(0001)-oriented β-Si₃N₄ with 6.0 NH₂ and 6.0 NH surface species per nm², band of the antisymmetric deformation of CH3 bonded to Si (6 modes per cell) at the reacting site after the step N-H* + SiMe3Cl → N-SiMe3* + HCl, computational cell 1.5 nm² in area by PBEsol (remark: such values missed their lab check in r2SCAN+rVV10; the product may have lower forms) => intensity-weighted centroid of the harmonic frequencies 1385 cm⁻¹
bare W(110), reaction Hf(NMe2)4 → C8H23HfN4* + H* (by C-H scission; Hf(NMe2)4 = tetrakis(dimethylamido)hafnium) at a full inhibitor layer of trimethoxy(propyl)silane (bound by Si(nPr)(OMe)3 → SiC5H13O2* + CH2O* + ½ H2; 2.0 per nm²), 1.48 nm² cell, gas at 10 Pa by transition-state theory on rev-vdW-DF2//r²SCAN+rVV10 (remark: not checked against measurements; an unconfirmed saddle; assumes that the H is carried off; the inhibitors move aside, over an unknown barrier; with estimated vibrations) => log10 of the site-normalized net reaction rate in s⁻¹ at 150 °C, with competing channels neglected -14.7, log10 of the site-normalized net reaction rate in s⁻¹ at 250 °C, with competing channels neglected -13.2, log10 of the site-normalized net reaction rate in s⁻¹ at 350 °C, with competing channels neglected -12.1
molybdenum disilicide in I4/mmm, freestanding 0.78 nm thick membrane with (001) surface orientation, made, atomic layers: 6, termination: Si on Mo (both surfaces), as-cut outer layer spacing: 1.29 Å, adsorbate: Cl (ordered, top surface), coverage: 9.7 atoms/nm², temperature: 300 K, current direction: [110] by PBEsol on rescaled r²SCAN geometries (remark: not checked against measurements; the adsorbed atoms are so close that they probably repel and overlap; for the clean film: very sensitive to the Fermi level) => ballistic conductance ratio G/G_clean (same crystallographic direction) 1.51
zinc-blende aluminum antimonide, P replacing Al, neutral point defects, number density 1·10²⁰ cm⁻³ by HSE06 (partly with r²SCAN force constants) + T-matrix and Boltzmann transport (remark: the same calculation in r2SCAN missed its lab check; from a small supercell, whose images affect the defect strongly) => average defect scattering rate of 0.5 THz phonons from mass contrast alone 6.8e-05 ns⁻¹, average defect scattering rate of 1 THz phonons from mass contrast alone 0.0014 ns⁻¹, average defect scattering rate of 1.5 THz phonons from mass contrast alone 0.013 ns⁻¹, average defect scattering rate of 2 THz phonons from mass contrast alone 0.076 ns⁻¹, average defect scattering rate of 3 THz phonons from mass contrast alone 0.091 ns⁻¹
C₂H₄ adsorbed on the Co/Si termination of CoSi₂(110) by rev-vdW-DF2 (remark: this method missed its lab check on binding energies) => harmonic ΔG_ads at 200 °C, 10 Pa -0.15 eV, harmonic ΔG_ads at 300 °C, 10 Pa 0.11 eV, harmonic ΔG_ads at 400 °C, 10 Pa 0.36 eV
Si(100)-(2×1), with one H on each dimer atom, etch step (*Ge)(*Si)(*SiH)SiH + H2O2(g) → (*Ge)(*SiH)SiH(OH) + *Si(OH) (H2O2 breaking the Si-Si back bond; Ge in place of one of the site's Si neighbours), 1.18 nm² cell by r²SCAN+rVV10 => zero-point energy change upon adsorption prior to reaction 0.04 eV, change in zero-point energy from the separated reactants to the product 0.07 eV
Rh(O) Σ11 (113)/[11̄0] symmetric tilt grain boundary, fcc Rh host with O at the boundary, area per solute atom of 0.84 nm² by r²SCAN (remark: only its sign was checked against measurements) => ΔW_sep per solute atom (Rice-Wang), solute at the most stable site of either fracture surface, negative for embrittlement -2.71 eV, ΔW_sep (solute at its lowest-energy fracture-surface site) -0.52 J/m2
organosilica glass (SiCOH) with equimolar CH3 and Si (model composition Si₂₂C₂₂O₃₃H₆₆), one H2 molecule, static geometry at the minimum-energy site of one simulation cell, centre 2.39 Å from the closest atom of the guest-free glass, closest contact H···H = 2.47 Å by r²SCAN+rVV10 (remark: the glass is a bond-switching model) => guest harm. vib. freq. (highest, glass fixed) 4350 cm⁻¹, ω_harm of the guest (2nd highest mode, fixed host) 290 cm⁻¹, 3rd highest harmonic vibrational wavenumber of the guest in the rigid glass 240 cm⁻¹, 4th highest harmonic normal-mode frequency of the gas species with the glass network fixed 190 cm⁻¹, 5th highest harmonic normal-mode frequency of the gas species with the glass network fixed 150 cm⁻¹, 6th highest harmonic normal-mode frequency of the gas species with the glass network fixed 120 cm⁻¹